First-principles data

the reaction Co(Me-amd)2* → Co(CH3NC(CH2)NCH3)(Me-amd)* + H* on Si-terminated CoSi2(111) precovered with 2.0 Me-amd per nm², 1.49 nm² cell, Me-amd: N,N'-dimethylacetamidinate | harmonic transition-state theory on RPBE//rev-vdW-DF2 (remark: the layer rearranges into a higher form than its reference, and a lower one may exist; may be too fast, as any rise to the separated fragments isn't counted) | log10(reaction probability per collision from the gas) at 300 °C, site blocking by the layer ignored -30.3